crystal & system & functional & remark & result \\
\hline
methylated a-SiO$_{2}$ representing SiOCH, with surface densities of 2.8 nm⁻² for Si-CH$_{3}$ and 1.4 nm⁻² for OH & TiI4 adsorbed on a full inhibitor layer of (dimethylamino)trimethylsilane (bound by SiMe3(NMe2) + H* → SiC3H9* + C2H7N; 0.7 per nm²), 1.45 nm² of surface per supercell & ωB97M-V//r2SCAN+rVV10 & not checked against measurements; one patch of a glass that a learned potential made; the slab may have a lower form & molecular adsorption energy (negative if bound) -0.72 eV \\
TiN (100), bare & reaction Mo(CO)6 → Mo(CO)5* + CO* at a full inhibitor layer of 2,2,6,6-tetramethyl-3,5-heptanedione (enol) (bound by Hthd → C11H19O2* + ½ H2; 1.7 per nm²), cell footprint 1.78 nm², gas pressure set to 10 Pa & transition-state theory on r2SCAN+rVV10 & not checked against measurements; an unconfirmed saddle; its electronic state is in doubt; with estimated vibrations & Arrhenius activation energy of the reaction from the adsorbed state (250 °C) 0.45 eV; log10 of the prefactor of the reaction from the adsorbed state in s⁻¹ (250 °C) 10.6; log10 of the rate constant of the reaction from the adsorbed state in s⁻¹ (250 °C) 6.2; log10 of the forward rate per site in s⁻¹, ignoring the reverse reaction (250 °C) -2.3 \\
wurtzite-structure (B4) CoO(0001) with 5.7 bridging OH per nm², standing in for the native oxide of cobalt & reaction O-H* + Mo(NtBu)2(NMe2)2 → O-Mo(NtBu)(NHtBu)(NMe2)2* (Mo(NtBu)2(NMe2)2 = bis(tert-butylimido)bis(dimethylamido)molybdenum), 1.40 nm² of surface per supercell & rev-vdW-DF2//r2SCAN+rVV10 & not checked against measurements; this method nearly closes the oxide's gap & reaction energy (from the separated reactants to the adsorbed products) -1.81 eV \\
bare Mo(110) & MoCl5 adsorbed on a full inhibitor layer of 1-hexene (bound by BuCHCH2 → BuCHCH2*; 3.3 per nm²), less one molecule per cell,, 1.54 nm² cell & transition-state theory on r2SCAN+rVV10 & not checked against measurements; the inhibitors move aside, over an unknown barrier; with estimated vibrations & Arrhenius activation energy of molecular desorption (400 °C) 6.29 eV; log10 of the prefactor of molecular desorption in s⁻¹ (400 °C) 18.1; log10 of the rate constant of molecular desorption in s⁻¹ (250 °C) -42.6; log10 of the rate constant of molecular desorption in s⁻¹ (400 °C) -29.1; log10 of the rate constant of molecular desorption in s⁻¹ (550 °C) -20.5 \\
β-Si3N4(0001) with 6.0 OH and 6.0 NH per nm², carrying the product of O-H* + Ru(EtCp)(NC4H4) → O-Ru(EtCp)* + pyrrole & reaction Ru(EtCp)* + H2 → RuH* + EtCpH, cell footprint 1.50 nm², gas pressure set to 10 Pa & transition-state theory on optB88-vdW//r2SCAN+rVV10 & not checked against measurements; a spin crossing wasn't calculated; other bonds change too; the saddle may be that of another motion; the slab has a lower form; with estimated vibrations & log10 of the net rate per site in s⁻¹, ignoring competing reactions (150 °C) -40.7; log10 of the net rate per site in s⁻¹, ignoring competing reactions (250 °C) -32.4; log10 of the net rate per site in s⁻¹, ignoring competing reactions (350 °C) -26.8; log10 of the net rate per site in s⁻¹, ignoring competing reactions (450 °C) -22.7 \\
Ta(110) (clean surface) & bis(ethylcyclopentadienyl)ruthenium adsorbed, cell footprint 1.23 nm², gas pressure set to 10 Pa & transition-state theory on optB88-vdW//r2SCAN+rVV10 & not checked against measurements; the adsorbed molecule has a nearly broken bond & log10 of the equilibrium fractional coverage by the intact molecule, ignoring reactions (250 °C) 0.0 \\
bare Ru(10-10) & reaction Ru(EtCp)2 → C14H17Ru* + H* (by C-H scission; Ru(EtCp)2 = bis(ethylcyclopentadienyl)ruthenium) at a full inhibitor layer of aniline (bound by aniline → C6H6N* + ½ H2; 3.3 per nm²), 0.92 nm² cell & r2SCAN+rVV10 & r2SCAN+rVV10's magnetism here may be an artefact; the inhibitors move aside, over an unknown barrier & reacting C-H distance at the transition state 1.53 Å; reacting H-Ru distance at the transition state 1.71 Å; reacting C-Ru distance at the transition state 2.32 Å \\
a-Al$_{2}$O$_{3}$ with an OH site density of 7.2 sites/nm² & reaction O-H* + MoO2(acac)2 → O-MoO2(acac)* + Hacac (MoO2(acac)2 = bis(acetylacetonato)dioxomolybdenum) at a full inhibitor layer of aniline (bound by aniline + OH* → C6H6N* + H2O; 4.5 per nm²), cell footprint 1.11 nm², gas pressure set to 10 Pa & transition-state theory on rev-vdW-DF2//r2SCAN+rVV10 & not checked against measurements; a surface atom is drawn up, over an unknown barrier; crowded by its periodic images; from a constrained structure, not a true saddle; one patch of a glass that a learned potential made; the slab has a lower form; with estimated vibrations & log10 of the rate constant of the reaction from the adsorbed state in s⁻¹ (250 °C) -42.4 \\